Simulation summary

Q: What does TM give for AlAg [Pmmn, #59]?
A: The DOS near E$_F$ (about ±0.2 eV) is 0.241 states/eV per atom and the average electron speed at the Fermi level is 8.565 10⁵ m/s.

Q: What does HSE06 give for the PtRh$_8$ (110) surface [I4/mmm, #139] (t$_{film}$ = 11.4 Å)?
A: The DOS near E$_F$ (about ±0.2 eV) is 0.939 states/eV per atom.

Task: estimate the r²SCAN result for a (110) film of YZrZn2 (about 7 Å thick (on the ordered crystal's own axes), with La for the outermost Y).
Answer: DOS near E$_F$ (about ±0.2 eV) 0.952 states/eV per atom

Task: estimate the BEEF-vdW result for the 2H-Ag (10$\bar{1}$1) surface (t$_{film}$ = 4.4 Å).
Answer: DOS near E$_F$ (about ±0.2 eV) 0.314 states/eV per atom

Q: What does GGA-PBEsol give for the SnCuCa (10$\bar{1}$0) surface [P$\bar{6}$2m, #189] (t$_{film}$ = 12.7 Å)?
A: The DOS near E$_F$ (about ±0.2 eV) is 0.540 states/eV per atom.

Task: estimate the v2-sregTM result for Ga$_2$WHf$_2$ [P4/mbm, #127].
Answer: DOS near E$_F$ (about ±0.2 eV) 0.501 states/eV per atom

Task: estimate the HSE06 result for the (100) surface of SrIrNiSb2 [P4/nmm] (6.8 Å film).
Answer: DOS near E$_F$ (about ±0.2 eV) 0.556 states/eV per atom

Task: estimate the r²SCAN result for the (100) surface of SrScSn [P4/nmm] (7.2 Å film).
Answer: DOS near E$_F$ (about ±0.2 eV) 1.370 states/eV per atom

Q: What does GGA-PBEsol give for the (100) surface of Ta2Nb4CN5 [C2/m] (5.6 Å film)?
A: The DOS near E$_F$ (about ±0.2 eV) is 0.462 states/eV per atom.

Task: estimate the r²SCAN result for the Al$_5$Pd$_4$Mn (101) surface [P4/mmm, #123] (t$_{film}$ = 11.8 Å).
Answer: DOS near E$_F$ (about ±0.2 eV) 0.386 states/eV per atom, degree of spin polarisation around E$_F$ -8.21 % and largest local spin magnetic moment μ$_{spin}$ 3.870 Bohr magnetons

Task: estimate the SOGGA result for the (010) surface of MnFe2Co3 [Cmmm] (4.0 Å film).
Answer: DOS near E$_F$ (about ±0.2 eV) 0.999 states/eV per atom, degree of spin polarisation around E$_F$ -37.23 % and largest local spin magnetic moment μ$_{spin}$ 3.139 Bohr magnetons

Q: What does LDA give for PtNi3 [R-3m]?
A: The DOS near E$_F$ (about ±0.2 eV) is 1.711 states/eV per atom, the average electron speed at the Fermi level is 2.570 10⁵ m/s, the degree of spin polarisation around E$_F$ is -76.95 % and the largest local spin magnetic moment μ$_{spin}$ is 0.690 Bohr magnetons.

Task: estimate the HSE06+D3(BJ) result for an ultrathin sheet of TaZr$_3$S$_8$ [R$\bar{3}$m, #166] (1 ML).
Answer: DOS near E$_F$ (about ±0.2 eV) 0.366 states/eV per atom

Q: What does r²SCAN give for the ZnTi$_2$Zr$_3$ (110) surface [P4/mmm, #123] (t$_{film}$ = 8.6 Å)?
A: The DOS near E$_F$ (about ±0.2 eV) is 1.409 states/eV per atom.

Q: What does LDA give for Hf5CuZn4 [P4/mmm]?
A: The DOS near E$_F$ (about ±0.2 eV) is 0.687 states/eV per atom.

Task: estimate the GGA-PBEsol result for the Al$_4$Np (100) surface [Imma, #74] (t$_{film}$ = 8.8 Å) (remark: not the ground state; doubtful).
Answer: DOS near E$_F$ (about ±0.2 eV) 1.875 states/eV per atom and degree of spin polarisation around E$_F$ 67.78 %